Computed values

With DFT (r2SCAN), we obtain for C at the N position in wurtzite aluminum nitride a distance from the C atom to its nearest neighbour, N (charge +5) of 1.21 Å, a displacement of the C atom from the lattice site (charge +5) of 1.94 Å, a distance from the C atom to its nearest neighbour, Al (charge +1) of 1.96 Å and a displacement of the C atom from the lattice site (charge +1) of 0.07 Å.

Calculations on C at the Si position in disilicon dinitride oxide in Cmc2_1, no. 36 with DFT (r2SCAN) (remark: this charge state isn't settled) yield a distance from the C atom to its nearest neighbour, N (charge +1) of 1.38 Å and a displacement of the C atom from the lattice site (charge +1) of 0.68 Å.

Calculations on interstitial C in alpha-Si3N4 in P31c with DD-RSH-CAM yield a distance from the C atom to its nearest neighbour, N (charge +4) of 1.30 Å, a distance from the C atom to its nearest neighbour, N (charge +2) of 1.26 Å, a distance from the C atom to its nearest neighbour, N (charge +1) of 1.22 Å, a distance from the C atom to its nearest neighbour, N (charge 0) of 1.26 Å, a distance from the C atom to its nearest neighbour, N (charge -1) of 1.35 Å and a distance from the C atom to its nearest neighbour, N (charge -2) of 1.54 Å.

Calculations on the C interstitial in YAl3N4 in Cm, no. 8 (chemically ordered alloy) with DD-RSH-CAM yield a distance from the C atom to its nearest neighbour, N (charge +4) of 1.20 Å, a distance from the C atom to its nearest neighbour, N (charge +2) of 1.33 Å, a distance from the C atom to its nearest neighbour, N (charge +1) of 1.22 Å, a distance from the C atom to its nearest neighbour, N (charge 0) of 1.31 Å, a distance from the C atom to its nearest neighbour, N (charge -1) of 1.39 Å and a distance from the C atom to its nearest neighbour, N (charge -2) of 1.51 Å.

Calculations on the C interstitial in Al7BN8 in Cm, no. 8 (chemically ordered alloy) with hybrid DFT (HSE06) yield a distance from the C atom to its nearest neighbour, N (charge +4) of 1.36 Å, a distance from the C atom to its nearest neighbour, N (charge +2) of 1.17 Å, a distance from the C atom to its nearest neighbour, N (charge 0) of 1.35 Å, a distance from the C atom to its nearest neighbour, N (charge -1) of 1.44 Å and a distance from the C atom to its nearest neighbour, B (charge -2) of 1.45 Å.

Calculations on C at the Sc position in ordered Sc0.125Al0.875N in Cm, no. 8 (chemically ordered alloy) with DD-RSH-CAM yield a distance from the C atom to its nearest neighbour, N (charge +1) of 1.56 Å, a displacement of the C atom from the lattice site (charge +1) of 0.06 Å, a distance from the C atom to its nearest neighbour, N (charge 0) of 1.47 Å, a displacement of the C atom from the lattice site (charge 0) of 0.64 Å, a distance from the C atom to its nearest neighbour, N (charge -1) of 1.57 Å and a displacement of the C atom from the lattice site (charge -1) of 0.98 Å.